Calculated properties

[r²SCAN] calcite-type AlBO3: position of the hole polaron level relative to the valence band edge = 1.91 eV, STH binding energy = 0.622 eV
[r²SCAN] MgSn2O5 in Cmcm: position of the hole polaron level relative to the valence band edge = 2.09 eV, STH binding energy = 0.78 eV, depth of the self-trapped hole level on O = 2.09 eV
[r2SCAN+rVV10] TlSnS3 in P-1: position of the hole polaron level relative to the valence band edge = 0.90 eV, STH binding energy = 0.334 eV
[r²SCAN] Ba2Bi2O5 in P21/m: position of the hole polaron level relative to the valence band edge = 1.94 eV, STH binding energy = 0.46 eV
[r²SCAN] LiCa2CuN2 in P42/mnm: position of the hole polaron level relative to the valence band edge = 0.46 eV, STH binding energy = 0.101 eV
[r²SCAN] beta-Zn2V2O7 in C2/m: position of the hole polaron level relative to the valence band edge = 1.73 eV, STH binding energy = 0.334 eV
[r²SCAN] lithium niobate-type MgTiO3: position of the hole polaron level relative to the valence band edge = 1.81 eV, STH binding energy = 0.637 eV
[r²SCAN] CaSc2O4 in Pnma: position of the hole polaron level relative to the valence band edge = 1.28 eV, STH binding energy = 0.26 eV, depth of the self-trapped hole level on O = 1.28 eV